splitting of CHCHCCC* into C2H2* + CCC* on the mixed cobalt/silicon-terminated CoSi2(110) surface was studied in harmonic transition-state theory on r2SCAN+rVV10//rev-vdW-DF2 (remark: the same calculation in rev-vdW-DF2 missed its lab check on barriers; a much lower path may exist), where its log10(k_1/s⁻¹), forward step, T = 200 °C equals -8.8, its log10(k_1/s⁻¹), forward step, T = 300 °C equals -5.0, its log10(k_1/s⁻¹), forward step, T = 400 °C equals -2.2 and its log10 of the reverse rate constant in s⁻¹ at 300 °C, per site at unit coverages equals 3.5.
A Ga atom (bonded to 4 O at 1.84 to 1.91 Å) in amorphous In-Ga-Zn oxide (In:Ga:Zn = 2:3:1) (defect-free, quenched sample 4) was studied in LAK on r2SCAN geometries (remark: such values missed their lab check; a learned potential made the glass), where its ⁷¹Ga NMR quadrupolar coupling parameter C_Q equals 12.3 MHz.
An O atom (bonded to 2 Hf at 2.06 to 2.15 Å and 1 Zr at 2.11 Å; 2.8 Å from the defect's centre; 2.0 Å into the orthorhombic Hf0.5Zr0.5O2 from the interface) at an O vacancy with added 2 F (charge +1; spin moment 1 μB; at the interface) in a stack of orthorhombic Hf0.5Zr0.5O2(100)/amorphous SiO2 stack was studied in HSE06 ΔSCF (remark: atoms' shifts narrowly missed their lab check; one small model of the interface; the alloy is an ordered stand-in; the mean of any spin-split line), where its O 1s core-level shift (CLS) referenced to the same atom in the defect-free cell equals 0.22 eV.
Within RPBE//rev-vdW-DF2, the loss of one H atom from adsorbed CH3CH2OH to the Mo(110) surface, leaving CH3CHOH* and H*, at a C6H6 precoverage of 1.7 per nm² (cell cross-section 1.75 nm^2) (remark: the clean surface's cell may differ in width) is found to have a change in transition-state energy from the clean surface, with both energies relative to the gas of 0.46 eV.